Simulation summary

| formula | space group | case | method | linear CTE at 300 K (MD, universal potential) [ppm/°C] |
|---|---|---|---|---|
| Ni5Ge3 | C2/c | temperature: 1600 | PET-MAD, by classical dynamics at 300 K | 16.8 |
| orthorhombic Sc₃TaN₄ | Cmmm, #65 | temperature: 1600 | PET-MAD, by classical dynamics at 300 K | 9.0 |
| HfTi2N4 | Cmcm | temperature: 1600 | PET-MAD, by classical dynamics at 300 K | 10.1 |
| farringtonite-type MgCo₂(PO₄)₂ | - | temperature: 1600 | PET-OMat, by classical dynamics at 300 K | 11.6 |
| alpha-tungsten disilicide | - | temperature: 1600 | PET-MAD, by classical dynamics at 300 K | 9.2 |
| NiGe2 | Cmce | temperature: 1000 | PET-MAD, by classical dynamics at 300 K | 16.8 |
| rhombohedral Ba₂Pd₅Au₁₂ | R-3m, #166 | temperature: 900 | PET-MAD, by classical dynamics at 300 K | 18.4 |
| Ti3Nb2B6 | Cmmm | temperature: 1600 | PET-MAD, by classical dynamics at 300 K | 7.4 |
| tetragonal Ta₅Ga₃ | I4/mcm, #140 | temperature: 1600 | PET-MAD, by classical dynamics at 300 K | 7.7 |
| tetragonal HfMoN | P4/nmm, #129 | temperature: 1600 | PET-MAD, by classical dynamics at 300 K | 6.9 |
| orthorhombic Y₃Rh₂Si₃ | Cmcm, #63 | temperature: 1200 | PET-MAD, by classical dynamics at 300 K | 10.5 |
| NbV2C2 | R-3m | temperature: 1600 | PET-MAD, by classical dynamics at 300 K | 8.8 |